First-principles data

* Li1 O5 Ti3 [Cm, monoclinic], compare: mixture: RPBE against the same mixture energy above the competing-phase mixture (RPBE) 49 meV atom⁻¹
* O5 Ti3 [C2/m, monoclinic], compare: mixture: RPBE against the same mixture energy above the competing-phase mixture (RPBE) 5 meV atom⁻¹